Calculated properties

When the (100) surface of MgCd4Te5 (Imm2) (7.0 Å film) is calculated with DFT-PBE, the surface energy is 0.24 J/m². We ran PBE+D3(BJ) on an atomically thin sheet of In2SeS (R3m) (2 layers) (remark: doubtful) and found that its electron affinity is 4.85 eV. When the (010) BaPSe3 surface (P21/c) (8.1 Å film) is calculated with PW91, the theoretical band gap is 0.15 eV. We ran hybrid DFT (HSE06) on the point defect Sn_P (site 2 of 6) in GaAl5P6 (Cm) (1 in 18) and found that its theoretical widest gap near the Fermi level is 1.319 eV and its theoretical gap between filled and empty levels is 0.173 eV. When the point defect Bi_W (site 3 of 3) in NbW3Se8 (Pmm2) (1 in 6) is calculated with PBE+D3(BJ), the substitution energy is 4.35 eV. We ran DFT (r2SCAN) on an atomically thin sheet of Ge2Sc2Se5 (P-3m1) (2 layers) and found that its electron affinity is 4.89 eV. When the point defect Br_S in Sb2STe2 (R3m) (1 in 7) is calculated with PBE+D3 (remark: doubtful: it includes the strain energy of another functional's geometry), the substitution energy is -0.26 eV. When the point defect V_Ta^{0} (6-fold site) in ε-TaN (P-62m) (36-atom cell) is calculated with DFT-PBE, the density of states within about 0.4 eV of the Fermi level is 0.195 states/eV per atom.